Calculated properties

When the (110) surface of NbPdSi in Pnma (6.5 Å film) is calculated with r2SCAN, the surface energy σ is 2.31 J/m2.
We ran PBEsol on CdSn3Te4 (cadmium tin telluride) in No. 123 and found that its elastic stiffness constant C33 is 110.6 GPa, its elastic stiffness constant C44 is 13.04 GPa, its ν_VRH is 0.294, its aggregate compressional wave velocity V_P is 3.434 km s⁻¹, its transverse wave speed c_T in a polycrystalline solid is 1.856 km s⁻¹ and its Debye temperature Θ_D from the average sound velocity is 198.6 K.